DFT results

GGA-PBEsol predicts that the band of the symmetric N-H stretch of weakly hydrogen-bonded NH2 bonded to Si (one mode per cell) at the reacting site after the step N-H* + Hf(NEtMe)4 → N-Hf(NEtMe)3* + HNEtMe on β-Si3N4(0001) with 6.0 NH2 and 6.0 NH per nm² (1.5 nm² cell) (remark: not checked against measurements; the product may have lower forms; rough, from few k-points) has a per-cell infrared absorption intensity summed over x and y in the surface plane of 190 km/mol.
r2SCAN+rVV10 gives the band of the symmetric C-H stretch of CH2 bonded to C and three Mo (one mode per cell) at the reacting site before the step Et* → CH2=CH2* + H* (earlier: Et is adsorbed alone) on clean Mo(110) (cell area 1.1 nm²) (remark: not checked against measurements) an I_IR per cell (E ⊥ surface) of 0.0 km/mol.
GGA-PBEsol predicts that the band of the bend of OH bonded to Si (the higher in wavenumber of 2 such; one mode per cell) at the reacting site before the step Zn-O-H* + HfCl4 → Zn-O-HfCl3* + HCl (earlier: ZnMe2 binds at O-H and loses Me as CH4, then H2O replaces the grafted group's Me with OH, releasing CH4) on α-cristobalite SiO2(101) with 4.9 single silanols per nm² (1.6 nm² cell) (remark: not checked against measurements) has an I_IR per cell (E ⊥ surface) of 12 km/mol.
r2SCAN+rVV10 gives the band of the rock of CH2 bonded to two C (mixed with the rock of CH3 bonded to C; one mode per cell) at the reacting site after the step Si-H* + Ru(EtCp)(dmpd) → Si-Ru(EtCp)* + Hdmpd (dmpd = 2,4-dimethylpentadienyl) on Si(100)-(2×1), with one H on each dimer atom (1.2 nm² cell) (remark: not checked against measurements; the product may have lower forms) an I_IR per cell (E ⊥ surface) of 0.6 km/mol.
GGA-PBEsol gives the band of the antisymmetric deformation of SiH3 bonded to O (the lower in wavenumber of 2 such; one mode per cell) at the reacting site before the step O-SiH3* + H2O → O-SiH2(OH)* + H2 (earlier: SiH3(NiPr2) binds at O-H and loses NiPr2 as HNiPr2) on a-InGaZnO4 surface at a coverage of 6.9 OH/nm² (cell area 1.2 nm²) (remark: not checked against measurements; one small patch, and a learned potential made the glass) an I_IR per cell (E ⊥ surface) of 0.1 km/mol.
GGA-PBEsol predicts that the band of the bend of OH bonded to two Hf (the 4th highest in wavenumber of 4 such; one mode per cell) at the reacting site after the step O-H* + SiH3(NSi2H6) → O-SiH3* + disilazane on hydroxylated m-HfO2(-111) with 2.3 terminal and 2.3 bridging OH groups per nm² (cell area 1.3 nm²) (remark: not checked against measurements; the product may have lower forms) has an I_IR per cell (E ⊥ surface) of 12 km/mol.
r2SCAN+rVV10 predicts that the band of the S-H stretch of weakly hydrogen-bonded SH bonded to Ge (one mode per cell) at the reacting site after the step S-H* + MoO2Cl2 → S-MoO2Cl* + HCl on fully passivated Ge(100)-2×1 with one SH on each dimer atom along one side of the row and one H on each along the other (cell area 1.3 nm²) (remark: not checked against measurements; the product may have lower forms) has an I_IR per cell (E ⊥ surface) of 0.1 km/mol.
r2SCAN+rVV10 predicts that the band of the C-C stretch of CH2 bonded to C and two Ru (mixed with the scissor of CH2 bonded to C and two Ru; one mode per cell) at the reacting site after the step Et* → CH2=CH2* + H* (earlier: Et is adsorbed alone) on clean Ru(0001) (cell area 1.0 nm²) (remark: not checked against measurements; the product may have lower forms) has an I_IR per cell (E ⊥ surface) of 1.4 km/mol.
GGA-PBEsol gives the band of the antisymmetric deformation of CH3 bonded to Si (6 modes per cell) at the reacting site before the step O-SiMe3* + ZnEt2 → O-ZnEt* + SiMe3Et (earlier: SiMe3(NMe2) binds at O-H and loses NMe2 as HNMe2) on hydroxyl-covered (0001) face of alpha-Al2O3 with 15.3 bridged OH groups/nm² (cell area 1.4 nm²) (remark: not checked against measurements; rough, from few k-points) a per-cell infrared absorption intensity summed over x and y in the surface plane of 3.9 km/mol.